Calculated properties

Within RPBE on r²SCAN geometries, the recoil ejection of AlBr from the surface of initially bare Al(110), then modified (added Br: 4.4 per nm²) (kick along the outward normal to the group AlBr as a whole, which has 7 Al-Al bonds to the surface and whose Al lies 2.31 Å below the highest atom, 0.90 nm² cell at 0 K) (remark: the same calculation in r2SCAN missed its lab check on differences between elements' cohesive energies) is found to have a frozen-atom removal energy (to take neutral AlBr far away with every atom frozen) of 1.81 eV.

thermal ALD of ruthenium on the (10-11) surface of Ru from (ethylcyclopentadienyl)(2,4-dimethylpentadienyl)ruthenium, then O2, then H2 (doses: 10 Pa for 2 s then 100 Pa for 10 s then 100 Pa for 10 s, with 5 s purges, dmpd: 2,4-dimethylpentadienyl) was studied in a mean-field microkinetic model on rev-vdW-DF2 (worse than guessing on published processes) (remark: this model missed its lab check; the model has no sink for the precursor's carbon, so any that stays limits growth; saturation is unsure, as dense layers rebuild the surface; self-limited growth), where its net Ru growth per cycle (200 °C) equals 0.68 atoms/nm², its net Ru growth per cycle (300 °C) equals 0.75 atoms/nm² and its net Ru growth per cycle (400 °C) equals 0.75 atoms/nm².

Within B2GP-PLYP-D3(BJ)//ωB97X-D3(BJ), the gas-phase ion-pair formation e⁻ + P(SiMe3)Cl2 → PCl2⁻ + SiMe3⁺ + e⁻ (remark: not checked against measurements) is found to have a thermochemical threshold energy at 0 K of 7.53 eV.

the aqueous cleavage of the Si-Si bond of Si(OH)F-Si on an edge of a ten-atom cage cut from silicon and capped with H, as on a (100) face (a cluster model of silicon) by NH2O⁻ (3 further explicit waters, etchant at 1 mol/L, associative path) was studied in r²SCAN-D4/SMD//B3LYP-D4 (remark: this method missed its lab check), where its Gibbs energy of the product complex relative to the separated reactants (25 °C) equals -101.8 kJ/mol.

Within RPBE, a perfect crystal of fcc Cu (pulled normal to (55-1) at 0 K with the lateral lattice held and no shear, in its smallest cell, which allows no slip) (remark: not checked against measurements) is found to have an ideal tensile strength (the highest normal stress) of 16.6 GPa.

the aqueous oxidation of the Si-P bond of Si(OH)3-PH2 (a cluster model of phosphorus-doped silicon) by HO2⁻ (3 extra explicit H2O, [etchant] = 1 M, multistep oxidation pathway) was studied in DLPNO-CCSD(T)/CBS//B3LYP-D4 plus ωB97M-V/SMD solvation (remark: this method missed its lab check), where its Gibbs energy of the product complex relative to the separated reactants (25 °C) equals -430.0 kJ/mol.

MgCp2 adsorbed on bare Ti(0001) (coverage 0.84 per nm², reacted: split into MgC10H6 (on Ti) and 4 × H (on Ti), 4 C-H bonds opened) was studied in vdW-DF2 (remark: the same calculation in r2SCAN+rVV10 missed its lab check; other products may be lower), where its reactive adsorption energy from the gas (negative if exothermic) equals -6.07 eV.

Within r²SCAN+rVV10, the reaction Ga-O-H* + LaCp3 → Ga-O-La(C5H5)2* + CpH (next cycle's ligand exchange; following O-H* + GaMe3 → O-GaMe2* + CH4 and then O-GaMe2* + H2O → O-GaMe(OH)* + CH4 and then O-GaMe(OH)* + H2O → O-Ga(OH)2* + CH4; the grafted Ga is bonded to one O and one OH of the surface) on α-cristobalite SiO2(101) surface with 4.9 single silanol groups/nm² (1.63 nm² surface cell) (remark: the reference surface relaxed to a lower form; the starting fragment isn't quite the equation's) is found to have a highest occupied level of the slab (after the step, with any gaseous product gone, relative to vacuum) of -5.76 eV, a lowest unoccupied level of the slab (after the step, with any gaseous product gone, relative to vacuum) of -1.95 eV and a change in the cell's outward dipole (after the step, with any gaseous product gone, from the surface before the step) of 0.47 e Å.

Within HSE06, the Hf_La-V_O complex in hexagonal La2O3 (charge 0, spin 1/2, on the O site with 4 La at a mean 2.39 Å, about Cs symmetry, nucleus: O with 1 Hf at 2.04 Å and 3 La at 2.38 to 2.47 Å, 2.45 Å from the atom with the most spin, mean of 2 alike) (remark: this charge is never the stable one) is found to have an isotropic ¹⁷O hyperfine coupling a of -1.46 MHz, an axial ¹⁷O hyperfine coupling b (A∥ = a + 2b) of -3.73 MHz, a net spin on the atom (in its Voronoi cell) of 0.048 electrons and a net p spin on the atom (in its PAW sphere) of 0.014 electrons.

Cu in place of one Ti atom 5.1 Å below the Si/Ti-terminated Ti5Si3(0001) surface was studied in r²SCAN+rVV10 on rescaled rev-vdW-DF2 geometries (remark: the same calculation in rev-vdW-DF2 missed its lab check on pure metals; the slab may have a lower magnetic state), where its substitution energy (Cu taken from solid Cu, Ti returned to solid Ti) equals 2.13 eV.

The reaction Si-O + NH3 → Si-NH2 + H-O of one molecule with one Si-O bond in amorphous HfSiO4 (at one 1.6 Å bond picked for a low transition state, with the attacked Si bonded to 4 O, and the leaving O to 2 Si at an angle of 130° to the bond, in the product) was studied in r²SCAN+rVV10 (remark: a learned potential made the glass; the attacked bond doesn't fully break), where its Bader charge of the attacked Si equals 3.23 e, its Bader charge of the leaving O equals -1.54 e, its Bader charge of the molecule's N equals -1.64 e and its Bader charge of the transferred H equals 0.67 e.

flat-constrained layered hexagonal Al0.67Sc0.33N with 2.08% As substitution on the anion sublattice (zero stress, one Al32Sc16N47As special quasirandom structure (SQS)) was studied in LDA (remark: the same calculation in HSE06 missed its lab check), where its theoretical band gap (counting any defect levels) equals 0.93 eV.